Ru₂GeHf (space group P4/mmm) was studied in DFT-PBEsol (remark: doubtful), where its DOS near EF (about ±0.2 eV) equals 0.308 states/eV per atom. Ti₂InC MAX phase (under 2.5 GPa) was studied in DFT-PBEsol, where its DOS near EF (about ±0.2 eV) equals 0.303 states/eV per atom. Within DFT-PBEsol, intermetallic WTa₃ (space group P4/mmm) is found to have a DOS near EF (about ±0.2 eV) of 1.046 states/eV per atom, a mean Fermi velocity ⟨vF⟩ of 5.728 10⁵ m/s, a free-carrier plasma energy averaged over all directions of 8.143 eV, an intraband plasma frequency ωp (E ∥ ab) of 8.306 eV, an unscreened plasma frequency along c of 7.806 eV and a ρ0λ averaged over transport directions of 5.131 10⁻¹⁶ Ω m². intermetallic PtCu₂Al (space group Fm3̄m) was studied in LDA+SOC, where its DOS near EF (about ±0.2 eV) equals 0.324 states/eV per atom and its mean Fermi velocity ⟨vF⟩ equals 9.819 10⁵ m/s.